First-principles data

ωB97M(2)//PBE0-D3(BJ) gives the gas-phase reaction CrO2F2 → CrO2F + F a bond dissociation enthalpy, ΔH_298 of 463.8 kJ mol⁻¹. ωB97M-V//PBE0-D3(BJ) gives the gas-phase reaction SiF(NMe2)3 → SiF(NMe2)2 + NMe2 (remark: not checked against measurements) a bond dissociation enthalpy, ΔH_298 of 430.6 kJ mol⁻¹, a Gibbs energy change on reaction at 298 K and 1 bar of 371 kJ mol⁻¹, a Gibbs energy change on reaction at 500 K and 1 bar of 329 kJ mol⁻¹ and a Gibbs energy change on reaction at 700 K and 1 bar of 288 kJ mol⁻¹.